Calculated properties

[HSE06 on r²SCAN geometries] amorphous oxide of In and Zn in the atomic ratio 1:3, In atom (bonded to 6 O; 3.65 Å from the defect) at an O vacancy holding one H (charge +1; as H on metal; the missing O was bonded to 1 In and 3 Zn; nearest metals Zn at 2.0 Å, Zn at 2.0 Å, In at 2.4 Å, Zn at 2.4 Å and Zn at 3.2 Å) (remark: such values missed their lab check, which had only other elements; a learned potential made the glass): ¹¹⁵In quadrupole coupling C_Q (eQV_zz/h) = -141 MHz
[DFT-r2SCAN] a-InGaZnO₄ (low density, 5.53 g/cc), O atom (bonded to 2 In, 1 Ga and 1 Zn; 3.50 Å from the defect) at interstitial H (charge +1; as a hydroxyl; nearest metals Zn at 2.5 Å, Ga at 2.7 Å, In at 2.8 Å, Zn at 2.9 Å and Zn at 3.0 Å) (remark: not checked against measurements; a learned potential made the glass; without the cell's charged background, about 0.2 eV higher per unit of positive charge; with the core hole its sign may differ): initial-state O 1s core-level binding energy shift relative to the O average in the defect-free film = 0.36 eV, initial-state O 1s core-level shift (CLS) from the same atom's binding energy in the pristine structure = 0.45 eV
[ωB97M-V//ωB97X-D3(BJ)] gas-phase negative ion formation via e⁻ + MoCl₅(OH) → MoCl₄(OH)⁻ + Cl (remark: not checked against measurements; far from the other functionals): reaction threshold energy from thermochemistry at 0 K = -3.18 eV
[DFT-r2SCAN] a-InGaZnO (In:Ga:Zn = 1:3:2), O atom (bonded to 3 Ga; 2.72 Å from the defect) at an O vacancy holding two H (charge 0; as two H on metals; the missing O was bonded to 2 Ga and 1 Zn; nearest metals Ga at 1.7 Å, Zn at 2.0 Å, Ga at 2.0 Å, Ga at 3.1 Å and In at 3.4 Å) (remark: such values missed their lab check; a learned potential made the glass): oxygen-17 quadrupolar coupling C_Q = 5.59 MHz, asymmetry parameter η of the electric field gradient tensor = 0.09
[DFT-HSE06] Ti_Mo–H_ad defect pair in a free-standing trigonal-prismatic (2H) MoS₂ monolayer (remark: the same atoms are lower as another defect; the spin is unsure; such sites, shapes and spins missed their lab check): net spin magnetic moment (q = +1) = 2 Bohr magnetons
[PBEsol + dilute-defect thermodynamics] cubic rhodium silicide (space group #198), off-stoichiometric, +0.2 at.% Rh (remark: the same calculation in r2SCAN missed its lab check on diffusion in compounds; a lower path may exist): effective activation energy for diffusion via the Si antisite-vacancy pair at 300 °C (formation + migration) = 10.96 eV, effective diffusion activation energy at 300 °C, divacancy mechanism, including formation and migration terms = 3.75 eV
[PBE0-D3(BJ)//ωB97X-D3(BJ)] dissociation of an isolated RhFCl₂ molecule into RhCl₂ and F⁻ upon capture of a free electron (remark: not checked against measurements): reaction threshold energy from thermochemistry at 0 K = -0.37 eV
[LAK on r²SCAN geometries] a-InGaZnO (In:Ga:Zn = 4:2:3), Ga atom (bonded to 5 O; 3.73 Å from the defect) at an O vacancy (charge +2; the missing O was bonded to 2 In and 2 Zn; nearest metals In at 2.2 Å, Zn at 2.3 Å, Zn at 2.4 Å, In at 2.5 Å and In at 3.4 Å) (remark: such values missed their lab check; a learned potential made the glass): ⁷¹Ga QCC (C_Q) = -12.7 MHz
[RPBE + harmonic transition-state theory on rescaled rev-vdW-DF2 geometries and vibrations] nitrogen ingress at the Al/Sc-terminated (111) face of Al₃Sc, nitrogen at 1.1 atoms per nm², moving from its lowest energy minimum at depths up to 2.15 Å to its lowest at depths of 2.15 to 4.3 Å (remark: not checked against measurements): log₁₀(k/s⁻¹) at 200 °C = -0.4, log₁₀(k/s⁻¹) at 300 °C = 1.9, log₁₀(k/s⁻¹) at 400 °C = 3.6
[r²SCAN ΔSCF on r²SCAN+rVV10 geometries] (101) facet of SiO₂ in the α-cristobalite phase capped with 4.9 NH₂ per nm², surface N atom (bonded to 2 H and Si, and to Hf of the adsorbate; 0.1 Å below the adsorbate-free surface's top heavy atom; one of 2 alike) beside the adsorbed product of the step N-H* + HfCl4 → N-HfCl3* + HCl, adsorbed at a surface density of 0.61 × 10¹⁴ per cm² (remark: its lab check passed, but had no case like this; one of several forms of this termination; the surface is metastable, as it has a lower form; the product may have lower forms): N 1s XPS binding energy referred to the vacuum level of the surface before adsorption and calibrated to a single measured peak = 403.22 eV
[ωB97M-V//ωB97X-D3(BJ)] gaseous ZnCl(SMe2), name: chloro(dimethyl sulfide)zinc (remark: not checked against measurements): AEA to a weakly bound anionic complex of fragments = 1.92 eV
[PBE0-D4//rev-vdW-DF2] HgCl₂(s), 4 formula units per primitive unit cell of the Pnma molecular crystal (remark: the same calculation in rev-vdW-DF2 missed its lab check on differences between like compounds): sublimation energy excluding zero-point and thermal contributions = 82.5 kJ/mol, ΔH_subl at T = 298 K = 78.9 kJ/mol, D4 contribution to ΔE_sub (static) = 59.0 kJ/mol
[detailed balance with unit sticking on rev-vdW-DF2] MoOCl₂* on the Mo/N-terminated β-Mo₂N(001) surface (remark: this method missed its lab check on binding energies; some starts fell apart, so it may be short-lived): log10 k_des(200 °C) in s⁻¹ = -33.4, log10 k_des(300 °C) in s⁻¹ = -24.3, log10 k_des(400 °C) in s⁻¹ = -17.9
[HSE06 on r²SCAN+rVV10 geometries] a free-standing (001) film of 4 cation layers cut from tetragonal (P42/nmc) HfO2, indexed on a 3.6 × 3.6 × 5.2 Å cell, bare (remark: not checked against measurements; it may have no barrier to the lower form; only metastable): γ_surf (mean of both faces) = 1.3 J m-2, E − E(bulk monoclinic P21/c) = 677.6 meV per cation, absolute vacuum-level difference between the two surfaces = 0.00 eV
[B2GP-PLYP-D3(BJ)//ωB97X-D3(BJ)] dissociation of an isolated TiCl₃(NCO) molecule into TiCl₂(NCO) and Cl⁻ upon capture of a free electron (remark: not checked against measurements): reaction threshold energy from thermochemistry at 0 K = 0.55 eV
[r²SCAN+rVV10] pristine Ru(0001), Si atom (bonded to 3 H and N) of intact adsorbed SiH3(NiPr2), adsorbed at a surface density of 0.99 × 10¹⁴ per cm² (remark: at best metastable, as a reacted form is lower): min. Si-H bond distance = 1.48 angstrom, maximum bond distance r_max(Si–H) = 1.49 angstrom, bond distance R(Si–N) = 1.74 angstrom, height above the topmost non-hydrogen atom of the adsorbate-free surface = 4.6 angstrom